{"formula": "Mg₆SSe₂Te₃", "sg": "P31m, no. 157", "xc": "HSE06", "mixing energy relative to Mg₂SeTe and Mg₂STe in the P3m1 structure [meV/atom]": -1.150}